| Crystal | Space group | Functional | Remark | Result |
|---|---|---|---|---|
| monoclinic TiRhSn intermetallic | Cm, monoclinic | r2SCAN | signs depend on the cell's orientation | piezoelectric constant d31 2.6 pC/N; piezoelectric constant d32 3.6 pC/N; piezoelectric constant d33 -4.2 pC/N; piezoelectric constant d35 -4.1 pC/N |
| hexagonal PrP3O9·3H2O | P-6, hexagonal | r2SCAN | signs depend on the cell's orientation | piezoelectric constant d11 -3.0 pC/N; piezoelectric constant d22 1.5 pC/N |
| trigonal bismuth titanium ruthenium oxide BiTiRuO6 | P312, trigonal | r2SCAN and HSE06 | signs depend on the cell's orientation | piezoelectric constant d14 -11.6 pC/N; piezoelectric constant d22 6.7 pC/N |
| rhombohedral indium sulfide InS | R3m, rhombohedral | r2SCAN | signs depend on the cell's orientation | piezoelectric constant d15 72.1 pC/N; piezoelectric constant d22 11.0 pC/N; piezoelectric constant d31 -8.0 pC/N; piezoelectric constant d33 200 pC/N |
| monoclinic gallium aluminum nitride GaAl2N3 | Cm, monoclinic | r2SCAN | signs depend on the cell's orientation | piezoelectric constant d31 -2.3 pC/N; piezoelectric constant d32 1.0 pC/N; piezoelectric constant d33 1.2 pC/N; piezoelectric constant d35 0.7 pC/N |
| Sr2Cu2TeSF2 | P4mm | r2SCAN | signs depend on the cell's orientation | piezoelectric constant d15 2.1 pC/N; piezoelectric constant d31 -0.1 pC/N; piezoelectric constant d33 1.5 pC/N |
| MgIn2SnAs4 | I-42m | r2SCAN+rVV10 and r2SCAN | signs depend on the cell's orientation | piezoelectric constant d14 0.3 pC/N; piezoelectric constant d36 0.1 pC/N |
| monoclinic lithium tin selenide Li2SnSe3 | Cc, monoclinic | r2SCAN+rVV10 and r2SCAN | signs depend on the cell's orientation | piezoelectric constant d11 -3.0 pC/N; piezoelectric constant d12 2.5 pC/N; piezoelectric constant d13 0.2 pC/N; piezoelectric constant d15 -8.9 pC/N; piezoelectric constant d24 -9.5 pC/N; piezoelectric constant d26 -1.1 pC/N |